Computed values

- Pd₄SrSi₂(001) (space group P4₂/mnm, No. 136), d_slab = 5.6 Å: HSE12s (remark: doubtful: it includes the strain energy of another functional's geometry) E_surf 1.2 J m-2
- Nb2W2S7Te (space group P3m1), Sb substituting for W (site 2 of 2), 1 in 6: rev-vdW-DF2 (remark: doubtful: it includes the strain energy of another functional's geometry) substitution energy E_sub 4.3 eV
- NiPtNb₂ (space group P4/mmm, No. 123), Al_Ni, site fraction 1/8: r2SCAN meta-GGA lattice constant a 3.890 Å, lattice constant c 4.045 Å, average bond length at the dopant site (12 nearest neighbors) 2.825 Å, per-atom volume change ΔV/V_0 0.943 %
- NiPdLa₂Sb₂(112̄0) (space group P6̄m2, No. 187), d_slab = 9.0 Å: r2SCAN meta-GGA average nearest-neighbour interatomic distance 2.692 Å, height difference between the highest and lowest nuclei in the film 7.495 Å, min. internuclear distance 2.519 Å
- HgZn4S5 (space group I-4), neutral Zn interstitial, 40-atom cell: GW (G0W0@HSE06) theoretical energy gap between occupied and unoccupied states 1.825 eV
- Hg₅ZnTe₆ (space group P31m, No. 157): MACE-MPA-0+D3(BJ) (machine-learned potential) heat of formation -0.1 eV atom⁻¹
- Ge₃AsP₂ (space group C2/m, No. 12): rVV10 hole eff. mass (directional harmonic avg.) 0.273 mₑ, modulus of rigidity (Hill average) 25.55 GPa, VRH-averaged elastic modulus E 61.95 GPa, VRH Poisson's ratio 0.212
- Ge₇Si₅ (space group Pm, No. 6), Ge_Si (q = 0) (site 1 of 5), 24-atom simulation cell, Ge-rich chemical potentials: PET-MAD-S 1.6 (machine-learned potential) defect formation energy 0.0 eV
- Mg2ZnO3 (space group Cmc21), (100) surface, 4.9 Å film: HSEsol (remark: doubtful: it includes the strain energy of another functional's geometry) E_surf 1.5 J m-2
- AlCa₂F₈(100) (space group C2/m, No. 12), d_slab = 4.4 Å: r2SCAN+D3(BJ)-ATM (remark: doubtful: the average over energy may be far from the value at the Fermi level itself, and can even change the other way) density of states within about 0.2 eV of the Fermi energy 0.533 states/eV per atom
- LiAlO2 (space group I41/amd), neutral Al vacancy, 40-atom cell, from the pure elements: DFT (PBEsol) defect formation energy 11.8 eV
- Zn₃HgS₄(112̄0) (space group P3m1, No. 156), d_slab = 5.8 Å: r2SCAN+rVV10 (remark: doubtful: it includes the strain energy of another functional's geometry) E_surf 0.5 J m-2
- Li3AcP2 (space group P-3m1): PET-OMat-S (machine-learned potential) modulus of rigidity (Hill average) 39.07 GPa, VRH-averaged elastic modulus E 94.12 GPa, VRH Poisson's ratio 0.205, longitudinal acoustic velocity (polycrystalline average) 4.830 km/s, transverse sound velocity v_t of the polycrystalline aggregate 2.943 km/s, Debye temperature Θ_D from the average sound velocity 362.6 K
- Ni₉Pt₂Fe (space group P4/mmm, No. 123), Co_Pt, site fraction 1/8: r2SCAN meta-GGA density of states within about 0.4 eV of the Fermi energy 0.887 states/eV per atom, spin polarization P close to the Fermi level -65.52 %, net magnetic moment of the simulation cell (spin only) 44.32 Bohr magnetons, maximum local spin moment 3.199 Bohr magnetons
- Rh₂Mg₂Si (space group P4/mbm, No. 127): PBEsol+DMFT maximum long-time d-shell magnetic moment in the paramagnetic phase 0.020 Bohr magnetons, maximum instantaneous local moment of a d shell 1.047 Bohr magnetons, m*/m_band 1.049
- Co₅V₄(110) (space group I4/mmm, No. 139), d_slab = 10.7 Å: r2SCAN meta-GGA E_surf 3.1 J m-2
- ZnLaSi (space group P6₃/mmc, No. 194), Ge_Si, site fraction 1/12: HSE12s density of states within about 0.4 eV of the Fermi energy 0.506 states/eV per atom
- Ga₂Cu₂LaMg (space group P3̄m1, No. 164): r2SCAN meta-GGA volume per atom 19 A^3/atom
- NbTaTi₂Te₂ (space group P4mm, No. 99): vdW-DF-cx density of states within about 0.4 eV of the Fermi energy 0.739 states/eV per atom
- YSc2Pd4In (space group R-3m), Hf substituting for Y, 1 in 4: DFT (PBEsol) density of states within about 0.4 eV of the Fermi energy 0.581 states/eV per atom
- Pt₂SnS₂Se₄ (space group C2/m, No. 12), Pt_Se (q = 0) (next to 3 Pt), supercell size: 27 atoms, reference: pure elements: vdW-DF-cx (remark: doubtful: it includes the strain energy of another functional's geometry) defect formation energy 1.8 eV
- NbTa₂ZrN₄(110) (space group P4mm, No. 99), d_slab = 11.0 Å: DFT (PBEsol) work function φ 2.9 eV
- Ru₇Mo₃W₃ (space group R3m, No. 160), V_Ru (q = 0) (next to 3 Mo, 5 Ru and 4 W), supercell size: 52 atoms, reference: pure elements: PET-OMat-S (machine-learned potential) defect formation energy 0.8 eV
- Al3B4N6As (space group R3m), Ge substituting for B (site 1 of 4), 6.25% Ge: SOGGA11 density of states within about 0.4 eV of the Fermi energy 0.068 states/eV per atom